compound	symmetry	system	theory	result
Ba2Sr(BO3)2	C2/m	hole transport	r2SCAN + spin-orbit coupling	Seebeck coefficient at room temperature and a carrier concentration of 1e+18 cm⁻³ 675 μV K⁻¹; Seebeck coefficient at room temperature and a carrier concentration of 1e+19 cm⁻³ 477 μV K⁻¹; Seebeck coefficient at room temperature and a carrier concentration of 1e+20 cm⁻³ 281 μV K⁻¹; Seebeck coefficient at room temperature and a carrier concentration of 1e+21 cm⁻³ 118 μV K⁻¹
SrIrP	P213	-	r2SCAN	Drude plasma energy 2.6 eV; root-mean-square Fermi velocity 0.51 ×10⁶ m/s; ω_log 18 meV; coupling-weighted RMS phonon energy 26 meV; λ⟨(ħω)²⟩ 170 meV²; phonon energy ħω where cumulative λ(ω) reaches λ/2 17 meV
Ca2Cr2O7	C2/m	-	r2SCAN+U	average Ca vibrational frequency ωav 205 cm^-1; average Cr vibrational frequency ωav 375 cm^-1; average O vibrational frequency ωav 397 cm^-1
Bi3InS6	Cmc21	conduction electrons	HSE06 + spin-orbit coupling	Seebeck coefficient at room temperature and a carrier concentration of 1e+18 cm⁻³ -544 μV K⁻¹; Seebeck coefficient at room temperature and a carrier concentration of 1e+19 cm⁻³ -348 μV K⁻¹; Seebeck coefficient at room temperature and a carrier concentration of 1e+20 cm⁻³ -169 μV K⁻¹; Seebeck coefficient at room temperature and a carrier concentration of 1e+21 cm⁻³ -45 μV K⁻¹